Ta3Ge2 in P4/mbm, (100) surface, 3.4 Å film | PBEsol | density of states within about 0.2 eV of the Fermi level 1.033 states/eV per atom
Fe2Pt9Zn in P4/mmm, neutral Pt on the Zn site, 48-atom cell | PBEsol | density of states within about 0.4 eV of the Fermi level 0.955 states/eV per atom | spin polarisation near the Fermi level -21.68 % | largest spin moment on one atom 3.263 μB